Calculated properties

At the HSE06 ΔSCF on r2SCAN geometries level, a Ga atom (with a share of the trapped electrons; neighbours O at 1.81, 1.85 and 1.89 Å; nearest metal Zn at 2.59 Å; 1.56 Å from the defect) at an O vacancy (charge 0; the missing O was bonded to 1 In, 1 Ga and 1 Zn; nearest metals Ga at 1.6 Å, In at 1.8 Å, Zn at 1.9 Å, Zn at 3.1 Å and Zn at 3.1 Å) in amorphous InGaZnO4 of low density (5.53 g/cm³) (remark: not checked against measurements; a learned potential made the glass; includes a lasting rearrangement of the glass) shows a Ga 2p core-level shift (CLS) from the mean Ga binding energy in the pristine film of -0.60 eV.